the reaction CH3C(C)C(C)(CH3)O* → CH3C(C)C(CH3)O* + C* on Ru(0001); rev-vdW-DF2; C-C distance in the transition state (breaking bond) 2.07 Å; magnitude of the transition state's imaginary frequency (rigid slab) 447 cm-1; net Bader charge on the adsorbate in the transition state -1.29 e; zero-point correction to the forward barrier -0.06 eV